cubic boron arsenide, point defect Cr_B, in its lowest form at each charge by r²SCAN (remark: not checked against measurements) -> isotropic principal value of the elastic dipole (positive if it expands the crystal) (charge +1, Fermi level at the valence band top) 13.7 eV